Calculated properties

chalcopyrite CdSiAs₂ (I-42d) was studied in DFT (r2SCAN), where its frequency of the lowest Γ-point optical mode (negative values denote imaginary frequencies) equals 51.13 cm-1.
Within DFT (r2SCAN), a sheet of MgB2H8 is found to have a frequency of the lowest Γ-point optical mode (negative values denote imaginary frequencies) of -381.9 cm-1.
Within DFT (PBEsol), a 2D slab of CaH₂O₂ is found to have a frequency of the lowest Γ-point optical mode (negative values denote imaginary frequencies) of 246.1 cm-1.
cubic perovskite CaMoO₃ (at 3 GPa) was studied in PET-OMAD-S (machine-learned potential), where its frequency of the lowest Γ-point optical mode (negative values denote imaginary frequencies) equals -75.80 cm-1.
ZrNbGe₂Si₂ (C2) was studied in MACE-MPA-0 (machine-learned potential), where its frequency of the lowest Γ-point optical mode (negative values denote imaginary frequencies) equals 118.9 cm-1.
Within vdW-DF-cx, orthorhombic CaBr₂ (-1.2% biaxial strain in the (100) plane) is found to have a frequency of the lowest Γ-point optical mode (negative values denote imaginary frequencies) of 38.07 cm-1.
ScGaN₂ (P3m1) was studied in DFT (PBEsol), where its frequency of the lowest Γ-point optical mode (negative values denote imaginary frequencies) equals 93.47 cm-1, its average high-frequency dielectric constant equals 6.511, its directionally averaged long-wavelength refractive index equals 2.552 and its ne − no equals -0.005.
MgZnSSe (R3m) (on the lattice of CdZnSSe) was studied in DFT (PBE) (remark: doubtful), where its frequency of the lowest Γ-point optical mode (negative values denote imaginary frequencies) equals 71.47 cm-1.
Al₂PAs (P3m1) (+1% uniaxial strain along [0001]) was studied in DFT (LDA), where its frequency of the lowest Γ-point optical mode (negative values denote imaginary frequencies) equals 50.63 cm-1 and its average high-frequency dielectric constant equals 8.889.
In₆PAs₂Sb₃ (P3m1) was studied in DFT (PBEsol), where its frequency of the lowest Γ-point optical mode (negative values denote imaginary frequencies) equals 23.68 cm-1.
PbGeSTe (R3m) was studied in PET-OMat-S (machine-learned potential), where its frequency of the lowest Γ-point optical mode (negative values denote imaginary frequencies) equals 44.89 cm-1.
Within MACE-MPA-0+D3(BJ) (machine-learned potential), matlockite-type BiOBr (+1.5% uniaxial strain along [100], other dimensions held) is found to have a frequency of the lowest Γ-point optical mode (negative values denote imaginary frequencies) of 48.43 cm-1.
KCuTiN2 (P-4m2) (+1% biaxial strain in the (001) plane) was studied in DFT (LDA), where its frequency of the lowest Γ-point optical mode (negative values denote imaginary frequencies) equals 99.70 cm-1.
Within MACE-MPA-0 (machine-learned potential), TiTaN2O (Fmmm) is found to have a frequency of the lowest Γ-point optical mode (negative values denote imaginary frequencies) of -319.5 cm-1.
Within MACE-MPA-0 (machine-learned potential), V2MoRu (Fm-3m) (at 1.5 GPa) is found to have a frequency of the lowest Γ-point optical mode (negative values denote imaginary frequencies) of 188.9 cm-1.
Within SevenNet-0 (machine-learned potential), Mo₄N₃ (I4/mmm) is found to have a frequency of the lowest Γ-point optical mode (negative values denote imaginary frequencies) of -142.4 cm-1.
Cd₂STe (P4/mmm) was studied in DFT (r2SCAN), where its frequency of the lowest Γ-point optical mode (negative values denote imaginary frequencies) equals -61.53 cm-1.
Within optB88-vdW, HfSSe (C2/m) (+1.5% shear strain between [010] and [001]) is found to have a frequency of the lowest Γ-point optical mode (negative values denote imaginary frequencies) of 51.72 cm-1.
Within MACE-MPA-0 (machine-learned potential), HfWSi₄ (Cmmm) is found to have a frequency of the lowest Γ-point optical mode (negative values denote imaginary frequencies) of 109.3 cm-1.
Within PET-OMat-S+D3(BJ) (machine-learned potential), NbCl₂Br₂ (Cm) is found to have a frequency of the lowest Γ-point optical mode (negative values denote imaginary frequencies) of 39.10 cm-1.
Within GFN1-xTB (tight binding), InGaN2 (P3m1) (at 4 GPa) is found to have a frequency of the lowest Γ-point optical mode (negative values denote imaginary frequencies) of 76.28 cm-1.
Within PBE+D3(BJ), AuCl (P4₂/ncm) is found to have a frequency of the lowest Γ-point optical mode (negative values denote imaginary frequencies) of 26.61 cm-1, an average high-frequency dielectric constant of 5.382 and a directionally averaged long-wavelength refractive index of 2.320.
ZrTiN₂ (P4/mmm) (at 6 GPa) was studied in DFT (r2SCAN), where its frequency of the lowest Γ-point optical mode (negative values denote imaginary frequencies) equals 231.3 cm-1.
LiInO₂ (R-3m) (-0.75% uniaxial strain along [0001]) was studied in DFT (PBEsol), where its frequency of the lowest Γ-point optical mode (negative values denote imaginary frequencies) equals 121.9 cm-1.